DFT results

monoclinic HfO2 in P21/c, Rh on Hf's site, net spin 1 μB at charge 0 and 0 μB at charge -1 by DD-r2SCAN (remark: such values missed their lab check) -> FWHM at 0 K of the luminescence from electron capture by a centre of charge 0 0.53 eV